isolated Na⁰–S⁰ atom pair, energy: CM frame, scattering: classical, potential: repulsive part, state: lowest found by scalar-relativistic LDA (remark: not checked against measurements) => momentum-transfer cross section (at 100 eV) 2.41 Å², momentum-transfer cross section (at 300 eV) 1.35 Å², momentum-transfer cross section (at 1000 eV) 0.617 Å², momentum-transfer cross section (at 3000 eV) 0.244 Å²
isolated Mg⁰–In⁰ atom pair, energy: CM frame, scattering: classical, potential: repulsive part, state: lowest found by scalar-relativistic PBE0 (remark: not checked against measurements) => momentum-transfer cross section (at 100 eV) 3.71 Å², momentum-transfer cross section (at 300 eV) 2.24 Å², momentum-transfer cross section (at 1000 eV) 1.10 Å², momentum-transfer cross section (at 3000 eV) 0.523 Å²